Calculated properties

r²SCAN gives TaVC₂ (P3̄m1, no. 164) a heat of formation of -0.33 eV per atom.
rSCAN gives LuTiRu₂ (Fm3̄m, no. 225) (remark: doubtful: it includes the strain energy of another functional's geometry) a heat of formation of -0.57 eV per atom.
PBE gives VMo₂B₆ (R3̄m, no. 166) a heat of formation of -0.44 eV per atom.
When BP (cubic, F-43m) is measured, the formation enthalpy is -27.6 kcal/mol (298 K). r²SCAN predicts that rock-salt BP has a heat of formation of 0.73 eV per atom.
Experiment gives CrSi2 (P6422) a formation enthalpy of -23.1 kcal/mol (298 K). PBEsol predicts that hexagonal CrSi₂ has a heat of formation of -0.47 eV per atom.
PBEsol gives KCuTe (P4/nmm, no. 129) a heat of formation of -0.48 eV per atom.
PBEsol predicts that ordered Cs₀.₂₅Na₀.₇₅Cl (Pm3̄m, no. 221) has a heat of formation of -1.72 eV per atom.
PET-OMat-S (machine-learned potential) gives TiRuPtSi₂ (I4̄m2, no. 119) a heat of formation of -0.63 eV per atom.